Calculations on scandium aluminum fluoride (ScAlF6) in Fm-3m with PBEsol yield a compression modulus of 110 GPa. Calculations on barium copper phosphide (BaCuP) in P-6m2 with LDA yield a compression modulus of 72 GPa.